{"formula": "Li2NbBiO6", "sg": "R-3", "xc": "SevenNet-0 (machine-learned potential)", "cell volume per atom [Å^3/atom]": 11.8}
{"formula": "ordered Sc0.75In0.25N", "sg": "No. 221", "case": "-2.4% biaxial strain in the (001) plane, other dimensions held", "xc": "DFT (PBE)", "calculated direct band gap [eV]": 0.650}